Relaxed structures from a DFT study of Ru substituting for Al at the coincidence interface of RuAl(110) with O-terminated α-quartz SiO2(0001)

They can include metastable forms and reference structures, such as a clean host or a free molecule. Learned potentials proposed many of the starting structures, and made any amorphous part.

A periodic cell (Al65O72Ru67Si30, net moment 2.5 μB), relaxed in r2SCAN with the first 38 atoms held:
234
Lattice="0 8.4365 0 -14.9137 0 0 -0.4803 -0.4658 24.4985" pbc="T T T"
Si -7.204 1.386 21.048
Si -12.244 1.448 21.085
Si -4.684 5.603 21.059
Si -9.737 5.685 21.062
Si -2.287 1.564 21.209
Si -14.626 5.866 21.15
O -5.94 1.934 21.897
O -3.353 5.96 21.913
O -13.342 0.714 22.037
O -10.944 1.733 22.004
O -10.786 4.905 22.041
O -5.75 5.009 22.131
O -13.321 6.007 22.081
O -8.534 6.11 22.073
O -8.107 0.61 22.187
O -1.005 1.626 22.215
O -3.445 1.168 22.319
O -0.766 5.387 22.341
Al -2.356 5.418 23.339
Al -5.171 1.172 23.378
Al -14.395 1.254 23.397
Ru -10.044 3.383 23.498
Ru -6.549 3.363 23.513
Al -11.093 0.989 23.643
Al -8.234 5.227 23.639
Al -11.251 5.661 23.627
Ru -9.485 7.542 23.556
Ru -12.856 7.611 23.581
Ru -3.693 7.573 23.608
Al -8.305 1.555 23.715
Ru -0.801 3.388 23.709
Al -14.129 5.356 23.68
Ru -6.838 7.683 23.672
Al -2.236 1.227 23.808
Ru -3.743 3.349 23.796
Al -5.337 5.646 23.759
Ru -0.823 7.485 23.801
Ru -12.723 3.238 23.884
Ru -6.24 1.717 1.104
Ru -12.248 1.821 1.053
Ru -3.242 5.91 1.11
Ru -9.244 5.957 1.141
Ru -0.343 6.011 1.147
Ru -9.261 1.727 1.182
Ru -0.249 1.701 1.199
Ru -3.342 1.764 1.182
Al -7.765 3.842 1.163
Al -4.846 3.871 1.249
Ru -12.216 5.907 1.166
Ru -6.303 5.966 1.179
Al -10.736 8.048 1.151
Al -4.76 8.053 1.201
Al -1.74 3.821 1.298
Al -13.836 3.89 1.336
Al -10.623 3.869 1.317
Al -13.649 8.06 1.255
Al -7.781 8.067 1.258
Al -1.866 8.106 1.274
Al -13.696 1.734 3.328
Al -10.753 1.746 3.314
Al -7.736 1.721 3.291
Al -4.811 1.746 3.313
Al -1.793 1.733 3.306
Ru -12.229 3.846 3.333
Ru -9.214 3.83 3.347
Ru -3.292 3.841 3.315
Ru -6.293 3.858 3.294
Al -10.723 5.942 3.317
Al -13.724 5.96 3.317
Al -7.786 5.97 3.311
Al -4.757 5.951 3.272
Al -1.803 5.961 3.312
Ru -12.2 8.058 3.293
Ru -9.266 8.068 3.31
Ru -6.264 8.058 3.317
Ru -3.306 8.071 3.306
Ru -0.295 8.065 3.296
Ru -0.31 3.846 3.384
Ru -6.271 1.743 5.43
Ru -3.291 1.735 5.413
Ru -0.289 1.729 5.442
Al -10.768 3.84 5.42
Al -7.719 3.85 5.432
Al -4.787 3.854 5.388
Al -1.824 3.85 5.438
Ru -6.26 5.962 5.402
Ru -3.282 5.978 5.409
Ru -0.309 5.973 5.433
Al -13.725 8.056 5.37
Al -10.714 8.062 5.419
Al -7.783 8.068 5.421
Al -4.777 8.074 5.414
Al -1.786 8.078 5.384
Ru -12.234 1.711 5.459
Ru -9.246 1.751 5.456
Al -13.68 3.851 5.452
Ru -9.25 5.935 5.462
Ru -12.222 5.965 5.461
Al -10.784 1.72 7.533
Al -7.739 1.71 7.537
Al -13.709 1.777 7.548
Al -4.748 1.753 7.531
Al -1.804 1.785 7.496
Ru -3.355 3.871 7.521
Ru -0.296 3.859 7.514
Al -13.749 5.916 7.508
Al -1.802 5.948 7.548
Al -7.729 5.995 7.486
Al -4.759 5.985 7.47
Ru -6.257 8.089 7.512
Ru -3.182 8.078 7.533
Ru -9.21 3.833 7.584
Ru -6.291 3.842 7.589
Al -10.744 5.946 7.551
Ru -12.297 8.044 7.556
Ru -9.329 8.067 7.649
Ru -0.287 8.069 7.61
Ru -12.138 3.832 7.684
Al -4.692 8.186 9.449
Al -1.853 3.936 9.453
Ru -9.295 1.662 9.615
Al -13.867 3.856 9.594
Ru -9.17 6.025 9.615
Ru -6.218 5.965 9.6
Ru -6.211 1.784 9.725
Ru -0.333 1.79 9.667
Ru -7.827 3.886 9.686
Al -4.777 3.857 9.702
Ru -12.335 5.87 9.669
Ru -13.681 8.048 9.687
Ru -11.005 8.059 9.741
Al -7.565 8.096 9.66
Ru -1.716 8.091 9.725
Ru -3.176 1.794 9.761
Ru -10.405 3.874 9.834
Ru -0.324 5.942 9.793
Ru -3.362 6.02 9.754
Ru -12.289 1.775 9.853
Al -7.802 1.864 11.528
Ru -12.216 3.593 11.483
Ru -9.283 7.884 11.474
Al -10.825 5.919 11.628
Al -4.883 6.702 11.607
Al -4.649 1.562 11.731
Al -1.544 2.533 11.709
Al -1.983 5.639 11.744
Al -14.105 1.089 11.799
Al -7.591 5.94 11.752
Al -13.606 6.274 11.936
Al -10.49 1.821 11.975
O -4.655 -0.051 12.654
O -2.277 3.965 12.654
O -13.565 4.621 12.85
O -7.629 4.553 12.802
O -14.485 7.992 12.816
O -8.919 2.386 12.903
O -11.981 6.636 12.945
O -6.291 6.681 12.892
O -14.951 2.35 12.974
O -10.457 0.377 13.075
O -4.556 2.648 13.097
O -1.814 6.62 13.161
Si -8.406 3.643 13.823
Si -3.479 3.603 13.762
Si -5.72 7.897 13.814
Si -14.097 3.468 13.864
Si -11.258 7.715 13.944
Si -0.834 7.656 13.852
O -6.807 0.548 14.3
O -4.181 4.949 14.322
O -1.694 0.512 14.351
O -9.646 4.408 14.544
O -12.943 2.667 14.711
O -12.368 0.085 14.795
O -14.995 4.305 14.917
O -10.238 6.946 14.948
O -2.726 2.869 14.989
O -7.441 3.02 14.971
O -4.974 7.305 15.113
O -15.055 6.991 15.155
Si -12.354 1.464 15.64
Si -2.116 1.502 15.568
Si -7.082 1.567 15.563
Si -9.678 5.601 15.648
Si -4.48 5.851 15.635
Si -14.666 5.595 15.841
O -10.842 1.758 16.146
O -13.098 5.656 16.213
O -8.178 5.832 16.216
O -5.729 1.68 16.425
O -0.794 1.873 16.403
O -3.1 6.036 16.445
O -8.314 1.031 16.463
O -3.204 0.858 16.576
O -5.63 5.217 16.586
O -13.258 1.209 16.95
O -10.63 5.161 16.877
Si -9.715 1.316 17.237
O -0.606 5.421 17.19
Si -7.067 5.408 17.324
Si -4.565 1.137 17.402
Si -12.109 5.416 17.468
Si -14.728 1.38 17.574
Si -2.143 5.538 17.64
O -10.127 -0.05 18.012
O -4.997 -0.255 18.079
O -7.474 4.037 18.084
O -2.606 4.08 18.125
O -0.365 -0.009 18.182
O -9.567 2.51 18.315
O -12.609 4.113 18.279
O -6.996 6.575 18.441
O -12.102 6.7 18.449
O -4.349 2.215 18.591
O -14.67 2.49 18.744
O -2.192 6.606 18.852
Si -8.572 3.477 19.148
Si -6.031 7.627 19.188
Si -11.1 7.763 19.153
Si -3.547 3.436 19.255
Si -13.643 3.557 19.386
Si -1.229 7.783 19.381
O -6.893 0.394 19.813
O -11.963 0.529 19.79
O -4.535 4.555 19.836
O -9.349 4.716 19.822
O -14.524 4.759 20
O -2.174 0.451 20.067
O -10.297 7.032 20.347
O -7.916 2.657 20.362
O -5.217 6.97 20.4
O -2.619 2.959 20.5
O -15.123 7.245 20.507
O -12.829 2.867 20.584

A periodic cell (Al65O72Ru67Si30, net moment 3.5 μB), relaxed in r2SCAN with the first 38 atoms held:
234
Lattice="0 8.4365 0 -14.9137 0 0 -0.4803 -0.4658 24.4985" pbc="T T T"
Si -7.204 1.386 21.048
Si -12.244 1.448 21.085
Si -4.684 5.603 21.059
Si -9.737 5.685 21.062
Si -2.287 1.564 21.209
Si -14.626 5.866 21.15
O -5.94 1.934 21.897
O -3.353 5.96 21.913
O -13.342 0.714 22.037
O -10.944 1.733 22.004
O -10.786 4.905 22.041
O -5.75 5.009 22.131
O -13.321 6.007 22.081
O -8.534 6.11 22.073
O -8.107 0.61 22.187
O -1.005 1.626 22.215
O -3.445 1.168 22.319
O -0.766 5.387 22.341
Al -2.356 5.418 23.339
Al -5.171 1.172 23.378
Al -14.395 1.254 23.397
Ru -10.044 3.383 23.498
Ru -6.549 3.363 23.513
Al -11.093 0.989 23.643
Al -8.234 5.227 23.639
Al -11.251 5.661 23.627
Ru -9.485 7.542 23.556
Ru -12.856 7.611 23.581
Ru -3.693 7.573 23.608
Al -8.305 1.555 23.715
Ru -0.801 3.388 23.709
Al -14.129 5.356 23.68
Ru -6.838 7.683 23.672
Al -2.236 1.227 23.808
Ru -3.743 3.349 23.796
Al -5.337 5.646 23.759
Ru -0.823 7.485 23.801
Ru -12.723 3.238 23.884
Ru -6.244 1.716 1.102
Ru -12.249 1.821 1.052
Ru -3.244 5.909 1.108
Ru -9.247 5.957 1.138
Ru -0.345 6.009 1.143
Ru -9.263 1.725 1.182
Ru -0.249 1.699 1.195
Ru -3.343 1.762 1.181
Al -7.77 3.842 1.161
Al -4.849 3.869 1.244
Ru -12.218 5.905 1.164
Ru -6.304 5.966 1.176
Al -10.741 8.048 1.154
Al -4.76 8.053 1.198
Al -1.742 3.819 1.293
Al -13.837 3.888 1.333
Al -10.623 3.867 1.317
Al -13.65 8.059 1.255
Al -7.783 8.066 1.258
Al -1.866 8.104 1.275
Al -13.695 1.729 3.321
Al -10.758 1.741 3.314
Al -7.741 1.716 3.291
Al -4.819 1.743 3.304
Al -1.795 1.725 3.296
Ru -12.231 3.839 3.332
Ru -9.218 3.825 3.348
Ru -3.297 3.834 3.304
Ru -6.3 3.855 3.29
Al -10.724 5.939 3.309
Al -4.761 5.945 3.263
Al -13.729 5.953 3.306
Al -7.789 5.969 3.298
Al -1.808 5.957 3.299
Ru -12.208 8.054 3.3
Ru -9.271 8.067 3.308
Ru -6.264 8.054 3.316
Ru -3.311 8.067 3.308
Ru -0.294 8.059 3.3
Ru -0.312 3.837 3.376
Ru -6.275 1.738 5.425
Ru -3.298 1.733 5.392
Ru -0.291 1.729 5.423
Al -10.776 3.831 5.425
Al -7.724 3.843 5.435
Al -4.793 3.849 5.379
Al -1.836 3.838 5.425
Ru -9.245 5.928 5.443
Ru -0.32 5.942 5.407
Ru -12.229 5.959 5.439
Ru -6.268 5.959 5.392
Ru -3.292 5.962 5.389
Al -13.752 8.043 5.402
Al -10.715 8.054 5.421
Al -7.792 8.068 5.413
Al -4.775 8.069 5.421
Al -1.779 8.066 5.388
Ru -12.243 1.69 5.465
Ru -9.256 1.75 5.46
Al -13.678 3.834 5.452
Al -10.802 1.713 7.54
Al -7.745 1.712 7.534
Al -4.752 1.745 7.532
Al -1.807 1.741 7.455
Ru -0.322 3.84 7.497
Ru -3.358 3.859 7.501
Al -13.777 5.906 7.463
Al -10.715 5.939 7.49
Al -7.734 5.986 7.483
Al -4.763 5.982 7.458
Al -1.821 5.96 7.511
Ru -6.278 8.087 7.503
Ru -3.225 8.073 7.489
Al -13.731 1.753 7.567
Ru -9.216 3.828 7.602
Ru -6.288 3.839 7.583
Ru -12.288 8.011 7.578
Ru -0.256 8.044 7.605
Ru -9.322 8.066 7.64
Ru -12.155 3.838 7.677
Al -1.865 3.961 9.438
Al -4.712 8.2 9.424
Ru -12.33 5.85 9.542
Ru -9.311 1.67 9.61
Al -13.958 3.803 9.596
Ru -9.187 6.036 9.614
Ru -6.212 5.964 9.592
Ru -0.418 1.717 9.676
Ru -6.229 1.795 9.721
Al -4.75 3.838 9.686
Ru -7.805 3.903 9.692
Al -1.811 8.011 9.658
Ru -13.617 8.052 9.747
Al -7.562 8.095 9.652
Ru -3.148 1.786 9.756
Ru -3.382 6.02 9.761
Ru -0.292 5.962 9.756
Ru -11.006 8.078 9.754
Ru -12.302 1.809 9.879
Ru -10.396 3.864 9.856
Ru -12.325 3.806 11.432
Al -7.826 1.898 11.529
Ru -9.27 7.958 11.46
Al -10.827 5.96 11.601
Al -4.882 6.741 11.606
Al -4.667 1.579 11.717
Al -1.488 2.607 11.74
Al -1.999 5.669 11.746
Al -7.595 5.978 11.741
Ru -13.617 6.163 11.656
Al -14.131 1.105 11.802
Al -10.541 1.9 11.965
O -4.652 -0.026 12.654
O -2.276 4.002 12.658
O -7.625 4.595 12.796
O -8.954 2.459 12.881
O -6.29 6.712 12.879
O -14.556 8.164 12.855
O -14.949 2.413 12.961
O -11.718 6.568 13.022
O -10.468 0.461 13.072
O -4.531 2.663 13.08
O -13.297 4.496 13.065
O -1.821 6.665 13.136
Si -3.473 3.621 13.77
Si -8.409 3.689 13.819
Si -5.717 7.917 13.816
Si -0.847 7.7 13.85
Si -14.067 3.411 13.963
Si -11.133 7.725 13.974
O -6.805 0.567 14.299
O -4.187 4.962 14.324
O -1.756 0.518 14.377
O -9.627 4.47 14.55
O -13.009 2.511 14.802
O -12.295 -0.021 14.861
O -14.997 4.304 14.934
O -2.721 2.895 15.001
O -7.444 3.034 14.951
O -10.041 7.063 14.99
O -15.075 7.002 15.144
O -4.983 7.311 15.116
Si -2.119 1.522 15.588
Si -7.081 1.588 15.56
Si -4.47 5.863 15.641
Si -12.352 1.345 15.711
Si -9.624 5.656 15.665
Si -14.67 5.616 15.833
O -10.853 1.729 16.195
O -13.105 5.671 16.219
O -8.125 5.807 16.25
O -5.723 1.704 16.416
O -0.767 1.866 16.395
O -3.084 6.057 16.438
O -8.301 1.052 16.474
O -3.198 0.901 16.619
O -5.589 5.214 16.619
O -10.621 5.224 16.861
O -13.256 1.082 17.017
O -0.605 5.438 17.191
Si -9.699 1.31 17.26
Si -4.577 1.157 17.414
Si -7.025 5.388 17.359
Si -12.104 5.436 17.46
Si -14.733 1.355 17.587
Si -2.142 5.536 17.637
O -10.089 -0.056 18.046
O -5.011 -0.243 18.074
O -7.436 4.016 18.114
O -2.618 4.073 18.105
O -0.423 -0.009 18.195
O -9.556 2.517 18.325
O -12.588 4.125 18.276
O -6.975 6.552 18.479
O -12.1 6.711 18.455
O -4.38 2.224 18.616
O -14.652 2.492 18.731
O -2.21 6.578 18.873
Si -8.561 3.479 19.16
Si -6.023 7.631 19.199
Si -11.094 7.764 19.163
Si -3.548 3.439 19.252
Si -13.629 3.562 19.377
Si -1.259 7.767 19.397
O -6.895 0.396 19.813
O -11.957 0.533 19.792
O -4.53 4.562 19.835
O -9.339 4.726 19.819
O -14.514 4.761 19.997
O -2.204 0.432 20.086
O -7.926 2.659 20.384
O -10.307 7.033 20.366
O -5.201 6.984 20.413
O -2.609 2.957 20.488
O -15.135 7.243 20.514
O -12.825 2.868 20.581

A slab (Al65O72Ru67Si30, net moment 3.7 μB), relaxed in r2SCAN with the first 38 atoms held:
234
Lattice="0 8.4365 0 -14.9137 0 0 0 0 36.77" pbc="T T F"
Si -7.204 1.386 15.148
Si -12.244 1.448 15.185
Si -4.684 5.603 15.159
Si -9.737 5.685 15.162
Si -14.626 5.866 15.25
Si -2.287 1.564 15.309
O -5.94 1.934 15.997
O -3.353 5.96 16.013
O -13.342 0.714 16.137
O -10.944 1.733 16.104
O -10.786 4.905 16.141
O -5.75 5.009 16.231
O -13.321 6.007 16.181
O -8.534 6.11 16.173
O -8.107 0.61 16.287
O -1.005 1.626 16.315
O -3.445 1.168 16.419
O -0.766 5.387 16.441
Al -2.356 5.418 17.439
Al -5.171 1.172 17.478
Al -14.395 1.254 17.497
Ru -10.044 3.383 17.598
Ru -6.549 3.363 17.613
Al -11.093 0.989 17.743
Al -8.234 5.227 17.739
Al -11.251 5.661 17.727
Ru -9.485 7.542 17.656
Ru -12.856 7.611 17.681
Ru -3.693 7.573 17.708
Al -8.305 1.555 17.815
Ru -0.801 3.388 17.809
Al -14.129 5.356 17.78
Ru -6.838 7.683 17.772
Al -2.236 1.227 17.909
Ru -3.743 3.349 17.896
Al -5.337 5.646 17.859
Ru -0.823 7.485 17.901
Ru -12.723 3.238 17.984
O -13.85 2.838 6.516
O -3.939 2.79 6.52
O -1.364 6.989 6.505
O -8.907 2.719 6.586
O -11.407 6.955 6.597
O -6.419 6.984 6.592
O -14.807 1.983 7.496
O -4.861 2.014 7.595
O -12.311 6.102 7.625
O -2.321 6.218 7.552
O -9.784 1.904 7.669
O -7.321 6.194 7.673
Si -13.894 3.189 8.094
Si -8.885 3.176 8.137
Si -3.903 3.24 8.072
Si -6.386 7.44 8.143
Si -1.37 7.438 8.057
Si -11.424 7.354 8.165
O -2.024 0.367 8.549
O -9.603 4.503 8.648
O -4.53 4.61 8.582
O -12.162 0.229 8.693
O -7.047 0.357 8.651
O -14.597 4.506 8.655
O -2.67 2.877 9.045
O -12.681 2.799 9.082
O -7.62 2.885 9.101
O -10.179 7.028 9.141
O -5.139 7.108 9.113
O -0.158 7.075 9.058
Si -2.125 1.498 9.686
Si -14.579 5.693 9.74
Si -4.608 5.717 9.746
Si -12.166 1.428 9.769
Si -7.102 1.506 9.776
Si -9.632 5.644 9.784
O -10.678 1.659 10.346
O -13.098 5.897 10.349
O -0.685 1.807 10.356
O -8.163 5.869 10.413
O -3.164 5.987 10.425
O -5.651 1.749 10.45
O -3.145 0.978 10.831
O -8.156 1.051 10.916
O -5.642 5.191 10.875
O -13.168 1.052 10.992
O -10.643 5.183 10.966
O -0.664 5.326 10.96
Si -4.581 1.187 11.531
Si -9.639 1.252 11.516
Si -7.1 5.387 11.538
Si -14.644 1.339 11.579
Si -12.116 5.462 11.561
Si -2.138 5.508 11.582
O -5.073 8.215 12.143
O -0.334 0.001 12.245
O -7.545 3.987 12.212
O -2.606 4.081 12.176
O -10.071 8.3 12.213
O -12.646 4.135 12.306
O -9.652 2.457 12.59
O -12.093 6.668 12.631
O -4.419 2.253 12.74
O -14.618 2.487 12.718
O -7.029 6.535 12.671
O -2.111 6.603 12.781
Si -8.616 3.459 13.312
Si -3.534 3.455 13.337
Si -6.039 7.633 13.307
Si -11.106 7.739 13.321
Si -13.642 3.555 13.438
Si -1.216 7.783 13.425
O -6.902 0.408 13.913
O -11.974 0.524 13.894
O -4.506 4.581 13.928
O -9.375 4.741 13.912
O -14.522 4.74 14.098
O -2.161 0.431 14.164
O -7.92 2.687 14.529
O -5.181 6.995 14.503
O -10.321 7.054 14.542
O -12.827 2.853 14.633
O -2.597 2.951 14.567
O -0.221 7.22 14.566
Ru -12.73 1.353 19.648
Ru -6.722 1.248 19.701
Ru -3.727 5.443 19.715
Ru -9.724 5.491 19.738
Ru -0.83 5.542 19.741
Ru -0.732 1.232 19.793
Ru -9.741 1.259 19.776
Ru -3.823 1.291 19.783
Al -8.245 3.376 19.762
Al -5.328 3.401 19.848
Ru -12.698 5.441 19.76
Ru -6.783 5.498 19.777
Al -11.219 7.583 19.755
Al -5.241 7.585 19.803
Al -14.318 3.422 19.929
Al -11.104 3.402 19.913
Al -2.231 3.352 19.894
Al -14.135 7.592 19.856
Al -8.262 7.599 19.859
Al -2.349 7.636 19.881
Al -8.218 1.25 21.875
Al -14.178 1.264 21.906
Al -11.232 1.277 21.893
Al -5.298 1.275 21.909
Al -2.285 1.257 21.889
Ru -12.708 3.38 21.927
Ru -9.696 3.366 21.944
Ru -6.78 3.384 21.899
Ru -3.783 3.368 21.918
Al -14.214 5.49 21.892
Al -11.202 5.477 21.9
Al -8.259 5.504 21.904
Al -5.253 5.477 21.874
Al -2.292 5.491 21.911
Ru -12.688 7.591 21.896
Ru -9.746 7.602 21.915
Ru -6.744 7.588 21.926
Ru -3.796 7.594 21.924
Ru -0.779 7.591 21.91
Ru -0.796 3.372 21.97
Ru -12.711 1.244 24.021
Ru -9.719 1.278 24.028
Ru -6.769 1.265 24.026
Ru -3.779 1.263 23.998
Ru -0.781 1.262 23.996
Al -14.162 3.373 24.04
Al -11.234 3.373 24.03
Al -8.221 3.379 24.048
Al -5.297 3.37 24.01
Al -2.299 3.374 24.03
Ru -12.719 5.501 24.02
Ru -9.728 5.471 24.035
Ru -6.748 5.487 24.017
Ru -3.788 5.484 24.011
Ru -0.783 5.482 24.009
Al -14.216 7.59 24.016
Al -11.208 7.592 24.031
Al -8.261 7.59 24.047
Al -5.269 7.597 24.05
Al -2.271 7.587 24.016
Al -2.264 1.249 26.048
Al -11.227 1.266 26.048
Al -11.235 5.483 26.047
Al -8.22 1.239 26.128
Al -14.217 1.283 26.078
Al -5.278 1.265 26.108
Ru -3.816 3.374 26.095
Ru -0.765 3.367 26.11
Al -14.225 5.455 26.099
Al -8.224 5.521 26.098
Al -5.268 5.491 26.129
Al -2.276 5.489 26.092
Ru -3.742 7.596 26.127
Ru -6.823 3.378 26.202
Ru -12.772 7.594 26.239
Ru -6.753 7.6 26.172
Ru -0.728 7.587 26.191
Ru -12.63 3.37 26.254
Ru -9.684 3.379 26.255
Ru -9.828 7.595 26.26
Al -2.304 3.376 28.009
Al -5.267 3.388 28.149
Ru -12.692 5.417 28.147
Ru -9.783 5.561 28.144
Ru -9.794 1.196 28.153
Ru -3.682 1.247 28.204
Ru -0.828 1.228 28.228
Ru -12.703 1.339 28.16
Al -14.322 3.372 28.226
Al -5.214 7.612 28.189
Ru -6.695 1.302 28.344
Ru -6.759 5.475 28.278
Ru -3.739 5.499 28.3
Ru -0.816 5.492 28.276
Al -8.137 7.614 28.26
Al -2.245 7.568 28.256
Ru -14.104 7.608 28.442
Ru -10.968 3.379 28.501
Ru -8.394 3.376 28.463
Ru -11.508 7.593 28.483
Al -5.24 5.454 30.13
Al -14.152 5.556 30.15
Al -14.233 1.245 30.166
Al -8.354 1.365 30.169
Al -4.997 1.437 30.186
Ru -2.281 2.122 30.167
Ru -12.783 3.374 30.218
Al -2.278 4.643 30.189
Al -8.357 5.391 30.171
Ru -9.703 7.6 30.222
Al -11.263 1.254 30.279
Al -11.248 5.497 30.272

A slab (Al65O72Ru67Si30, net moment 1.9 μB), relaxed in r2SCAN with the first 38 atoms held:
234
Lattice="0 8.4365 0 -14.9137 0 0 0 0 36.77" pbc="T T F"
Si -7.204 1.386 15.148
Si -12.244 1.448 15.185
Si -4.684 5.603 15.159
Si -9.737 5.685 15.162
Si -14.626 5.866 15.25
Si -2.287 1.564 15.309
O -5.94 1.934 15.997
O -3.353 5.96 16.013
O -13.342 0.714 16.137
O -10.944 1.733 16.104
O -10.786 4.905 16.141
O -5.75 5.009 16.231
O -13.321 6.007 16.181
O -8.534 6.11 16.173
O -8.107 0.61 16.287
O -1.005 1.626 16.315
O -3.445 1.168 16.419
O -0.766 5.387 16.441
Al -2.356 5.418 17.439
Al -5.171 1.172 17.478
Al -14.395 1.254 17.497
Ru -10.044 3.383 17.598
Ru -6.549 3.363 17.613
Al -11.093 0.989 17.743
Al -8.234 5.227 17.739
Al -11.251 5.661 17.727
Ru -9.485 7.542 17.656
Ru -12.856 7.611 17.681
Ru -3.693 7.573 17.708
Al -8.305 1.555 17.815
Ru -0.801 3.388 17.809
Al -14.129 5.356 17.78
Ru -6.838 7.683 17.772
Al -2.236 1.227 17.909
Ru -3.743 3.349 17.896
Al -5.337 5.646 17.859
Ru -0.823 7.485 17.901
Ru -12.723 3.238 17.984
O -13.85 2.839 6.516
O -3.94 2.79 6.52
O -1.364 6.989 6.505
O -8.907 2.719 6.586
O -11.407 6.955 6.597
O -6.419 6.984 6.592
O -14.807 1.984 7.495
O -4.86 2.014 7.595
O -12.311 6.102 7.625
O -2.321 6.218 7.552
O -9.784 1.904 7.669
O -7.321 6.194 7.673
Si -13.894 3.189 8.093
Si -8.885 3.176 8.137
Si -3.903 3.24 8.072
Si -6.386 7.44 8.142
Si -1.37 7.437 8.057
Si -11.424 7.354 8.165
O -2.023 0.367 8.548
O -9.603 4.503 8.648
O -4.53 4.609 8.582
O -12.161 0.229 8.693
O -7.046 0.357 8.65
O -14.597 4.505 8.655
O -2.67 2.877 9.045
O -12.681 2.799 9.082
O -7.62 2.885 9.1
O -10.179 7.028 9.141
O -5.139 7.108 9.113
O -0.158 7.074 9.058
Si -2.125 1.498 9.686
Si -14.579 5.692 9.74
Si -4.608 5.717 9.746
Si -12.166 1.428 9.768
Si -7.102 1.506 9.776
Si -9.632 5.644 9.783
O -10.678 1.659 10.346
O -13.098 5.896 10.348
O -0.685 1.807 10.356
O -8.163 5.869 10.413
O -3.164 5.987 10.425
O -5.651 1.75 10.45
O -3.145 0.978 10.83
O -8.156 1.051 10.915
O -5.642 5.191 10.875
O -13.168 1.052 10.991
O -10.643 5.183 10.965
O -0.664 5.325 10.961
Si -4.581 1.187 11.531
Si -9.639 1.252 11.515
Si -7.1 5.387 11.538
Si -14.644 1.339 11.578
Si -12.115 5.462 11.56
Si -2.138 5.508 11.582
O -5.073 8.215 12.143
O -0.335 0.001 12.245
O -7.545 3.987 12.213
O -2.606 4.081 12.176
O -10.071 8.3 12.214
O -12.645 4.136 12.307
O -9.652 2.458 12.59
O -12.093 6.668 12.631
O -4.419 2.253 12.74
O -14.618 2.487 12.718
O -7.029 6.535 12.671
O -2.111 6.603 12.781
Si -8.616 3.459 13.312
Si -3.534 3.455 13.337
Si -6.039 7.633 13.307
Si -11.106 7.739 13.321
Si -13.642 3.555 13.438
Si -1.216 7.783 13.425
O -6.902 0.408 13.913
O -11.974 0.524 13.894
O -4.506 4.581 13.928
O -9.375 4.741 13.912
O -14.522 4.74 14.098
O -2.161 0.431 14.164
O -7.921 2.687 14.529
O -5.181 6.995 14.503
O -10.321 7.053 14.542
O -12.827 2.853 14.633
O -2.596 2.951 14.567
O -0.221 7.22 14.565
Ru -12.732 1.354 19.648
Ru -6.72 1.247 19.7
Ru -3.726 5.441 19.714
Ru -9.725 5.492 19.737
Ru -0.83 5.541 19.742
Ru -0.734 1.234 19.795
Ru -9.741 1.259 19.776
Ru -3.822 1.292 19.783
Al -8.246 3.376 19.758
Al -5.327 3.401 19.849
Ru -12.698 5.44 19.759
Ru -6.783 5.498 19.776
Al -11.222 7.583 19.752
Al -5.238 7.584 19.804
Al -14.319 3.422 19.931
Al -11.103 3.402 19.913
Al -2.229 3.352 19.895
Al -14.137 7.593 19.857
Al -8.26 7.598 19.858
Al -2.346 7.636 19.882
Al -8.217 1.247 21.872
Al -14.18 1.266 21.911
Al -11.237 1.277 21.891
Al -5.292 1.276 21.91
Al -2.284 1.255 21.897
Ru -12.709 3.38 21.927
Ru -9.695 3.365 21.942
Ru -6.783 3.382 21.895
Ru -3.777 3.368 21.917
Al -14.214 5.49 21.891
Al -11.203 5.477 21.9
Al -8.26 5.504 21.9
Al -5.249 5.474 21.874
Al -2.291 5.492 21.916
Ru -12.691 7.591 21.897
Ru -9.749 7.601 21.907
Ru -6.741 7.587 21.923
Ru -3.792 7.594 21.927
Ru -0.779 7.593 21.916
Ru -0.797 3.373 21.973
Ru -12.714 1.243 24.026
Ru -9.724 1.28 24.019
Ru -6.765 1.262 24.02
Ru -3.776 1.278 24.016
Ru -0.782 1.278 24.015
Al -14.155 3.374 24.041
Al -11.239 3.374 24.031
Al -8.216 3.377 24.048
Al -5.302 3.372 23.998
Al -2.296 3.375 24.041
Ru -12.719 5.503 24.02
Ru -9.727 5.468 24.033
Ru -6.752 5.488 24.008
Ru -3.783 5.473 24.019
Ru -0.779 5.471 24.017
Al -14.219 7.592 24.018
Al -11.208 7.592 24.024
Al -8.269 7.591 24.029
Al -5.26 7.596 24.045
Al -2.269 7.591 24.018
Al -11.223 1.27 26.048
Al -11.234 5.479 26.049
Al -8.231 1.239 26.103
Al -2.266 1.246 26.088
Al -14.22 1.295 26.086
Al -5.276 1.265 26.102
Ru -3.778 3.375 26.134
Al -14.216 5.454 26.087
Al -8.22 5.51 26.1
Al -5.28 5.484 26.104
Al -2.266 5.503 26.088
Ru -6.766 7.594 26.144
Ru -3.746 7.592 26.131
Ru -9.683 3.377 26.238
Ru -6.806 3.374 26.203
Ru -0.801 3.375 26.157
Ru -12.765 7.594 26.238
Ru -9.827 7.59 26.248
Ru -0.719 7.592 26.193
Ru -12.64 3.373 26.264
Ru -9.78 1.193 28.148
Ru -9.779 5.556 28.144
Ru -3.759 1.241 28.221
Ru -0.786 1.217 28.232
Ru -12.69 1.342 28.156
Al -5.243 3.375 28.186
Ru -2.312 3.376 28.237
Ru -12.691 5.407 28.158
Ru -3.758 5.508 28.218
Ru -0.786 5.532 28.232
Al -8.14 7.593 28.239
Al -5.258 7.594 28.151
Al -2.255 7.593 28.235
Ru -6.738 1.29 28.284
Al -14.365 3.374 28.279
Ru -6.736 5.461 28.286
Ru -8.382 3.375 28.447
Ru -14.075 7.593 28.434
Ru -10.958 3.376 28.489
Ru -11.493 7.592 28.472
Al -5.18 1.198 30.144
Al -5.176 5.548 30.144
Al -14.175 1.25 30.169
Al -8.339 1.362 30.165
Al -2.261 1.845 30.161
Ru -12.731 3.374 30.22
Al -2.263 4.905 30.162
Al -8.341 5.387 30.164
Al -14.176 5.497 30.171
Ru -9.687 7.592 30.215
Al -11.237 1.239 30.276
Al -11.236 5.509 30.276
